Computed values

| Crystal | Symmetry | Case | Theory | Theoretical smallest direct gap [eV] | experimental value |
|---|---|---|---|---|---|
| brownmillerite Sr2In2O5 | Ima2 | +2% uniaxial strain along [001], other dimensions held | HISS | 3.015 | - |
| ZnMg3O4 | Pm-3m, no. 221 | +2% (001) biaxial strain, out-of-plane dimension fixed | DFT (PBEsol) | 3.004 | - |
| Zn3Cd2MgO6 | P3m1, no. 156 | - | B3LYP | 1.777 | - |
| strontium titanium trioxide (SrTiO3) | R3c, no. 161 | - | DFT (r2SCAN) | 2.477 | SrTiO3 (cubic perovskite): smallest direct gap = 3.75 eV (298 K, Gamma-Gamma) |